Computed values

* Cs2NaAsBr6 (111) surface (Fm-3m, No. 225): band alignment (HSE06, as a correction to r2SCAN+rVV10) (remark: about 1.0 eV more on a face of like energy) HSE06 driving force for water oxidation at pH 7 0.38 eV
* Hf4NiGe4 (C2/m): PBEsol calculated density 11.64 g/cm³, energy relative to competing phases 30 meV per atom, N(EF) 0.52 per eV per atom
* Mg16Cr7AsN24 (Pm, No. 6): r2SCAN cell volume per atom 11.8 A^3/atom
* Mn6FeSnN2 (100) surface (Fm-3m, No. 225): r2SCAN (remark: on the Mn2FeSn side of (100), next to Fe) ΔE‡_diss(H2*, r²SCAN) 0.03 eV, transition-state energy ETS for dissociative adsorption of H2 (r²SCAN) -0.33 eV
* W2Si (100) surface (Fddd, No. 70): r2SCAN vacuum work function 4.53 eV
* SiS2 (P21/c, No. 14): r2SCAN+rVV10 shear modulus of elasticity 12 GPa, modulus of elasticity 30 GPa
* ThZn3Ga (I4mm, No. 107): r2SCAN net spin moment 0.00 μB per atom
* AgMg2AlS4 (I-42m): r2SCAN+rVV10 calculated density 2.98 g/cm³, energy relative to competing phases 24 meV per atom, atomization energy per atom 4.13 eV/atom
* Ni5O4(AsO4)2 (001) surface (C2/m, No. 12): r2SCAN surface energy 1.07 J/m2
* β-Y2Si2O7 (C2/m, No. 12), interstitial selenium atom: r2SCAN, against HSE06's band edges donor level below the CBM 3.78 eV, acceptor ionization energy ΔEA from the valence band edge 3.87 eV, distance of the deepest charge transition level from the closer band edge 2.82 eV
* Mn2Sc2O7 (211) surface (Fd-3m, No. 227): r2SCAN IP 5.78 eV
* Ca2MgZn3 (R-3m, No. 166): r2SCAN+rVV10 shear modulus of elasticity 28 GPa, modulus of elasticity 70 GPa